DFT results

Cd5SnS5Se (Cm) by HSE06@PBE → computed bandgap 1.84 eV
HfMnAuRh (F-43m) by LDA → computed bandgap 0.00 eV
CdTl<sub>4</sub>P<sub>4</sub>Se (No. 160), ε = +3.6% along [1-100], all other strain components zero by r²SCAN → computed bandgap 0.00 eV
BaSr<sub>4</sub>SnS<sub>6</sub> (No. 12) by EV93 → computed bandgap 2.43 eV
CaCoS2O8 (C2/m), -1% uniaxial strain along [100] by evGW@r2SCAN → computed bandgap 8.00 eV
Al3Mo2Cu (P4/mmm), -1% biaxial strain in the (001) plane by r2SCAN+D3(BJ)-ATM → computed bandgap 0.00 eV
C<sub>14</sub>H<sub>14</sub>Br<sub>2</sub>N<sub>2</sub>OZn (No. 2) by HSE06+D3 → computed bandgap 2.89 eV
AlYAg<sub>2</sub> (No. 225) by HSE → computed bandgap 0.00 eV
AlHBrI (No. 164) by HSE06+D3(BJ) → computed bandgap 0.31 eV
Ti<sub>2</sub>MoGe<sub>2</sub>Si<sub>4</sub> (No. 21), ε<sub>biax</sub> = +1.5% in the (100) plane, all other strains zero by AM05 → computed bandgap 0.00 eV
Zn<sub>6</sub>S<sub>2</sub>Te<sub>3</sub>Se (No. 1) by HSE → computed bandgap 2.16 eV
CrTi<sub>5</sub>ZrN<sub>7</sub> (No. 160) by r²SCAN → computed bandgap 0.00 eV
SnPbGe<sub>4</sub>Si<sub>10</sub> (No. 38), (010) biaxial strain, ε = -0.75% by r2SCANh → computed bandgap 0.98 eV
SrCuMnGe<sub>2</sub> (No. 119), uniaxial [001] strain of +2% by HSEsol → computed bandgap 0.00 eV
PdPt<sub>3</sub>In<sub>4</sub> (No. 229) by r²SCAN → computed bandgap 0.00 eV
C<sub>23</sub>H<sub>11</sub>F<sub>5</sub>O<sub>2</sub>S<sub>2</sub> (No. 2), under 2 GPa by rVV10 → computed bandgap 1.47 eV